First-principles data

Task: estimate the r²SCAN result for Hf2ON2 [C2/m].
Answer: field gradient Vzz (O) -1.68 ×10²¹ V/m², field gradient's asymmetry (O) 0.55, quadrupole coupling size (O) 1.04 MHz and highest NQR line (O) 0.296 MHz

Task: estimate the r²SCAN result for CaLaPuO6 [P-31c].
Answer: distance to the next valence band of its spin 0.19 eV

Task: estimate the r2SCAN+rVV10 result for Pr5Bi3 [P63/mcm].
Answer: shear modulus 31.4 GPa, Young's modulus 80.2 GPa, Poisson ratio 0.28, density 8.52 g/cm³, hydrostatic bulk modulus 59.1 GPa and universal anisotropy index 0.08

Task: estimate the r²SCAN result for La2HfPt4Ge3 [P-4m2].
Answer: absorption of a small sphere in water (400 to 700 nm) 14 μm²/μm³ and absorption of a small sphere in water (700 to 1350 nm) 8.4 μm²/μm³

Q: What does r²SCAN give for Zr5Sn3P [P63/mcm]?
A: The unscreened plasma energy of free electrons is 2.74 eV, the least unscreened plasma energy over polarisations is 2.36 eV, the lowest plasmon is 17.28 eV, the sunlight absorbed by an opaque piece is 48 %, the daylight through a 10 nm film is 23 % and the width of hyperbolic range is 0.00 eV.

Q: What does r2SCAN+rVV10 give for Mg5Te4S [I-4m2]?
A: The field gradient Vzz (S) is -4.48 ×10²¹ V/m², the field gradient's asymmetry (S) is 0.00, the quadrupole coupling size (S) is 7.51 MHz and the highest NQR line (S) is 3.76 MHz.

Task: estimate the r2SCAN+rVV10 result for RbKRuCl6 [P312].
Answer: electrons per atom (filled shells, Rb 4p) 6.0, band centre from the valence band top (filled shells, Rb 4p) -9.85 eV, electrons per atom (filled shells, K 3p) 6.0, band centre from the valence band top (filled shells, K 3p) -12.32 eV, electrons per atom (filled shells, Ru 4d) 6.2 and band centre from the valence band top (filled shells, Ru 4d) -3.43 eV

Task: estimate the r²SCAN result for Ti5VRu6 [Immm].
Answer: resistivity times mean free path along worst axis 19.0 ×10⁻¹⁶ Ω m²

Task: estimate the r2SCAN+U+rVV10 result for Cr2XeF10 [P-1].
Answer: bulk modulus 23 GPa

Task: estimate the r2SCAN+rVV10 result for Sr6Bi2NS [Fm-3m].
Answer: interband ε2 (3 eV) 12 and interband ε2 (5 eV) 3.0

Task: estimate the r²SCAN result for Ru6AlSi5 [Immm].
Answer: permittivity at 633 nm (ε1) 8.7 and permittivity at 633 nm (ε2) 9.2

Q: What does r2SCAN+rVV10 give for BaY2PdSe4 [Cmcm]?
A: The electrons per atom (filled shells, Ba 5p) is 6.0, the band centre from the valence band top (filled shells, Ba 5p) is -13.38 eV, the electrons per atom (filled shells, Y 4d) is 1.9, the electrons per atom (filled shells, Pd 4d) is 9.4, the band centre from the valence band top (filled shells, Pd 4d) is -2.30 eV and the electrons per atom (filled shells, Se 4p) is 4.9.

Task: estimate the r2SCAN+rVV10 result for CaY3Sb4 [P2/c].
Answer: states at Fermi level with spin-orbit coupling 0.34 per eV per atom

Q: What does r2SCAN+rVV10 give for C4H14Br4N2Pb [P-1]?
A: The mean Bader basin volume (N) is 13.2 Å³, the mean Bader basin volume (H) is 4.9 Å³, the mean Bader basin volume (Pb) is 25.0 Å³, the mean Bader basin volume (C) is 8.2 Å³ and the mean Bader basin volume (Br) is 41.2 Å³.

Task: estimate the r²SCAN result for Sr2PtGa3 [Pmm2].
Answer: absorption of a small sphere in water (400 to 700 nm) 28 μm²/μm³ and absorption of a small sphere in water (700 to 1350 nm) 8.6 μm²/μm³

Task: estimate the r²SCAN result for Sc2Ga8Al [P4/mmm].
Answer: states at the Fermi level per eV per atom of its element (Sc 3d) 0.47, states at the Fermi level per eV per atom of its element (Ga 4s) 0.058, states at the Fermi level per eV per atom of its element (Ga 4p) 0.19 and states at the Fermi level per eV per atom of its element (Al 3p) 0.11